DFT-r2SCAN gives Yb₄Ba₃O₉ (R3) (remark: the magnetic order is undecided) a maximum local moment m_max of 0.93 μ_B, a spontaneous magnetization of 0.18 T and an energy by which FM order is favored over the best competing order of 0.0 meV per magnetic atom. DFT-HSE06 gives Mg3MoO6 (R-3) a theoretical Eg (direct) of 3.95 eV. DFT-HSE06 gives Cd₄CaS₅ (P3m1) a theoretical energy band gap of 2.3 eV. DFT-r2SCAN predicts that SrGa₂O₇B₂ (Cm) has a crystallographic density Dx of 3.28 g cm⁻³, an energy above the convex hull of competing phases of 52 meV atom⁻¹ and a cohesive energy Ec of 5.80 eV per atom.